Simulation summary

Ni_6 on hydroxylated monoclinic HfO2(-111), terminal OH density 2.3 nm⁻², bridging OH density 2.3 nm⁻² (most stable structure that is 3D or stands on the surface) was studied in r²SCAN+rVV10, where its minimum Ni–Ni distance within the cluster equals 2.22 Å, its minimum distance to surface O atoms equals 1.87 Å, its cluster charge by Bader (QTAIM) partitioning equals 0.28 e, its net spin magnetization of the cluster by Hirshfeld partitioning equals 4.2 μB and its binding energy of the cluster to the surface, relative to the free cluster in the same frozen geometry (positive if bound) equals 6.21 eV.